Simulation summary

* KNaUBr6 [P-31c]: r²SCAN+U shifted to the HSE06 gap refractive index perpendicular to the c axis at 589 nm 1.75, c-axis refractive index at 589 nm 1.74
* monoclinic Li4CuNpO6 [C2]: DFT-r2SCAN m_e* (DOS) 10 m₀, effective conduction band density of states (300 K) 8.3e+20 cm⁻³, energy offset of the next same-spin conduction band 0.85 eV, hole mass 13 m₀, effective hole mass for density of states calculations 8.9 m₀, valence band effective density of states N_v at room temperature 6.6e+20 cm⁻³